Fe3Co2Ni [P4/mmm], (110) surface, 8.1 Å film
functional: GGA-PBE
DOS within ~0.2 eV of E_F: 0.727 states/eV per atom
maximum local spin moment: 2.943 Bohr magnetons

In2Sn, (001) film, about 7 Å thick ({110} on the underlying tetragonal axes)
functional: revPBE
DOS within ~0.2 eV of E_F: 0.479 states/eV per atom

Ta2BP(11-20) [R-3m], 10.0 Å film
functional: GGA-PBEsol
DOS within ~0.2 eV of E_F: 0.378 states/eV per atom

GaPd2(010) [Pnma], 8.2 Å film
functional: GGA-PBE
DOS within ~0.2 eV of E_F: 0.470 states/eV per atom